First-principles data

Compound	Space group	Theory	Result
orthorhombic ordered Ba0.25Ca0.75	Pmmm	r2SCAN meta-GGA	Bader volume averaged over Ba sites 45.0 Å^3; Bader volume averaged over Ca sites 49.4 Å^3
tetragonal CuAsO4	I-4	r2SCAN meta-GGA	conduction-band density-of-states effective mass 16 m_0; NC (300 K) 1.6e+21 cm^-3; gap to the next-higher conduction band 3.10 eV; effective hole mass 2.9 m_0; DOS effective mass m*_DOS (holes) 4.8 m_0; valence band effective density of states Nv at 300 K 2.6e+20 cm^-3
monoclinic Sn3Pt2Sr3	C2/m	r2SCAN meta-GGA	ε″ (interband, 3 eV) 6.8; ε″ (interband, 5 eV) 6.4
orthorhombic CoSc3	Cmcm	r2SCAN meta-GGA	Co local moment 0.96 Bohr magnetons